First-principles data

1. Mn2LaSi2 [#139]: LDA net spin moment 0.72 μ_B/atom [experiment: saturation moment per atom = 0.616 μB (ThCr2Si2 type, powder, 4.2 K, at 20 kOe, Faraday method)]
2. Al2AgCo [#123]: LDA net spin moment 0.11 μ_B/atom
3. FeB, (010) film, about 7 Å thick, with Mn for the outermost Fe: PBE (remark: doubtful) net spin moment 0.79 μ_B/atom
4. CoMnTi2 [#123], (110) surface, 8.4 Å film: RPBE net spin moment 0.29 μ_B/atom
5. dhcp Co, (0001) surface, 4.0 Å film: r2SCAN net spin moment 1.80 μ_B/atom
6. ZrTi3CrN5 [#107], (110) surface, 6.4 Å film: PBEsol net spin moment 0.26 μ_B/atom
7. MnPSe3 [#12]: LDA net spin moment 0.92 μ_B/atom
8. Zn2Mg2CoO5 [#44]: PBE net spin moment 0.30 μ_B/atom
9. L10 NiFe [P4/mmm], (110) surface, 8.7 Å film: PBEsol net spin moment 1.68 μ_B/atom
10. L12 Pd3Fe: PBEsol net spin moment 1.08 μ_B/atom [experiment: saturation moment per atom = 1.09 μB (Cu3Au type, 0 K, ordered state)]
11. NiCoZrSi2 [#119]: PBEsol net spin moment 0.11 μ_B/atom
12. MoCrRe2O12, 2D slab: RPBE net spin moment 0.06 μ_B/atom
13. CrTiS4 [#10]: rev-vdW-DF2 net spin moment 0.35 μ_B/atom
14. TiSi, (001) film, about 10 Å thick, with V for the outermost Si: LDA net spin moment 0.07 μ_B/atom
15. MnCl3 [P3212], sheet, 2 layers: LDA (remark: not the ground state) net spin moment 1.00 μ_B/atom
16. AlGaMn2 [#47]: WC net spin moment 1.19 μ_B/atom
17. Ni3Fe2 [#12], (100) surface, 3.6 Å film: PBE net spin moment 1.57 μ_B/atom
18. Cd3MnZn2O6 [Cm]: PBE net spin moment 0.40 μ_B/atom
19. VAlZr6Hf4N12 [#5]: AM05 net spin moment 0.05 μ_B/atom
20. NiCoFe2 [#123]: WC net spin moment 1.29 μ_B/atom
21. NiCoSi2 [#25], (110) surface, 6.6 Å film: PBE net spin moment 0.01 μ_B/atom
22. Ni [Fm-3m]: PBEsol net spin moment 0.64 μ_B/atom [experiment: saturation moment per atom = 0.606 μB (at absolute zero)]
23. NiPt2Co [#47], (110) surface, 8.7 Å film: PBE net spin moment 0.84 μ_B/atom
24. Au2Mn [#139], (001) surface, 17.4 Å film: LDA net spin moment 1.34 μ_B/atom